{"compound": "orthorhombic Li5MnPt6", "space_group": "Immm", "method": "r2SCAN meta-GGA", "remark": "not the ground state", "atomic volume [Å³ per atom]": 13.8}
{"compound": "cubic LuAu2Sn", "space_group": "Fm-3m", "method": "LDA (VWN)", "near-Fermi-level density of states (DOS, window half-width ≈ 0.4 eV) [states/eV per atom]": 0.341}
{"compound": "orthorhombic Ag12AuSb3", "space_group": "Fmm2", "method": "HSE06 hybrid DFT", "theoretical energy gap [eV]": 0.00}
{"compound": "B27 TiSi", "system": "+3% shear strain between [010] and [001]", "method": "DFT-LDA", "near-Fermi-level density of states (DOS, window half-width ≈ 0.2 eV) [states/eV per atom]": 0.322}
{"compound": "orthorhombic BaYCuS3", "space_group": "Cmcm", "method": "revTPSS", "theoretical Eg^dir [eV]": 1.343}
{"compound": "monoclinic C10O10Mn2", "space_group": "C2/c", "system": "on the lattice of C10O10Tc2", "method": "HSE06 hybrid DFT", "theoretical Eg^dir [eV]": 3.792}
{"compound": "monoclinic Cu4Cd2SnSiS2Se6", "space_group": "Cm", "system": "+1% uniaxial strain along [001]", "method": "r2SCAN meta-GGA", "ΔE vs. the undeformed cell [meV per atom]": 0.471, "uniaxial stress σ (positive in tension) [GPa]": 0.678}
{"compound": "tetragonal NiAuCu2In8", "space_group": "I4/mmm", "method": "GGA-PBEsol", "formation energy per atom [eV/atom]": -0.11}
{"compound": "orthorhombic Cd2Hg3S3Se2", "space_group": "Imm2", "method": "HSE06 hybrid DFT", "theoretical Eg^dir [eV]": 0.742}
{"compound": "tetragonal Nb3W4Mo", "space_group": "P4/mmm", "system": "-1% uniaxial strain along [110]", "method": "r2SCAN meta-GGA", "near-Fermi-level density of states (DOS, window half-width ≈ 0.2 eV) [states/eV per atom]": 0.461, "ΔE vs. the undeformed cell [meV per atom]": 1.276, "uniaxial stress σ (positive in tension) [GPa]": -2.468}
{"compound": "rhombohedral NbWS3Se", "space_group": "R3m", "method": "PBEsol+DMFT", "max. long-lived d moment (PM state) [Bohr magnetons]": 0.220, "maximum equal-time d-shell moment [Bohr magnetons]": 1.700, "m*/m_band": 1.128}
{"compound": "tetragonal Bi2LaAlO6", "space_group": "P4/mmm", "method": "PBEsol+SOC", "near-Fermi-level density of states (DOS, window half-width ≈ 0.2 eV) [states/eV per atom]": 0.148}
{"compound": "tetragonal Cs2SnCl2At2", "space_group": "I4/mmm", "system": "at 2 GPa", "method": "GGA-PBEsol", "atomic volume [Å³ per atom]": 38.1}
{"compound": "monoclinic Ge2Bi2Se5", "space_group": "Cm", "method": "r2SCAN meta-GGA", "orientationally averaged effective hole mass (harmonic average) [m₀]": 0.383}
{"compound": "triclinic Cu2ZnSnSe2Te2", "space_group": "P1", "system": "P1 order with 50% unlike pairs", "method": "SG4", "remark": "doubtful: it includes the strain energy of another functional's geometry", "formation energy per atom [eV/atom]": -0.19}
{"compound": "tetragonal Pt3In", "space_group": "I4/mmm", "system": "+1.6% uniaxial strain along [110]", "method": "SevenNet-0 (machine-learned potential)", "remark": "doubtful: it relaxed to a cell whose proportions differ from the given one's by over 8%", "ΔE vs. the undeformed cell [meV per atom]": 1.773, "uniaxial stress σ (positive in tension) [GPa]": 1.996}
{"compound": "Sb4Ta2O11", "space_group": "P-1", "system": "+3% biaxial strain in the (001) plane", "method": "HSE06 hybrid DFT", "theoretical Eg^dir [eV]": 3.877}
{"compound": "monoclinic PdGeS2Se", "space_group": "C2/m", "method": "revTPSS", "theoretical energy gap [eV]": 1.12}
{"compound": "rhombohedral Ge4SnSe2Te3", "space_group": "R-3m", "method": "PET-OMat-S (machine-learned potential)", "remark": "without LO-TO splitting", "highest phonon wavenumber at q = 0 (without LO–TO splitting) [cm^-1]": 180}
{"compound": "MgPb3Sn2Se6", "space_group": "P3m1", "method": "PET-OMat-S (machine-learned potential)", "atomic volume [Å³ per atom]": 27.7}
{"compound": "IrBiS", "space_group": "P213", "system": "-3.6% uniaxial strain along [001]", "method": "r²SCAN+D3(BJ)+SOC", "theoretical energy gap [eV]": 0.75}
{"compound": "trigonal Ga2Al2NP3", "space_group": "P3m1", "method": "MS-B86bl", "formation energy per atom [eV/atom]": -0.42}
{"compound": "SrTi3O7", "space_group": "P21/m", "system": "-2% uniaxial strain along [100]", "method": "MACE-MPA-0 (machine-learned potential)", "ΔE vs. the undeformed cell [meV per atom]": 1.754, "uniaxial stress σ (positive in tension) [GPa]": -2.304}
{"compound": "cubic TlPdF3", "space_group": "Pm-3m", "method": "MACE-MPA-0 (machine-learned potential)", "speed of sound (longitudinal, polycrystalline) [km/s]": 3.495, "transverse elastic wave velocity in the polycrystal [km/s]": 1.633, "elastic Debye temperature θD [K]": 215.4}